[GLLB-SC] PbBi2Sb2Te7 (space group No. 156): electron effective mass = 0.14 electron masses
[LDA] YSc3InN5 (space group No. 8), ε_[010] = +3.6%, uniaxial: electron effective mass = 0.42 electron masses
[r²SCAN] Pb2AlNbO6 (space group No. 25) (remark: doubtful): electron effective mass = 1.08 electron masses
[PBE] Ce2ZrO6 (space group No. 71), +1.5% (100) biaxial strain, out-of-plane dimension fixed (remark: doubtful): electron effective mass = 5.49 electron masses